DFT results

Compound  Symmetry  Method  Remark  Highest-frequency Γ mode without LO–TO splitting [cm-1]
trigonal Mg2Zn2SSe3  P3m1, no. 156  DFT (PBEsol)  without LO-TO splitting  367
W2PtPd3  Pmm2  DFT (r2SCAN)  without LO-TO splitting  221